With PBEsol on HSE06 geometries, we obtain for the Cd-Cd pair (Cd_Ga–Cd_Ga) in gallium nitride (charge -1, spin 1/2, about Cs symmetry, nucleus: Cd with 4 N at 2.15 to 2.19 Å, part of the defect, 2.19 Å from the atom with the most spin, the lower in isotropic coupling's size of 2 such) (remark: the isotropic part lacks core polarization) an isotropic ¹¹¹Cd hyperfine coupling a of 137 MHz and an axial ¹¹¹Cd hyperfine coupling b (A∥ = a + 2b) of -15.8 MHz.